formula & symmetry & theory & energy given off on taking up solid Cu [eV per Cu atom] & mass that the first step takes up as Cu [%] \\
\hline
ZrGe2N4 & P-3m1 & r2SCAN meta-GGA & 0.00 & 0.0 \\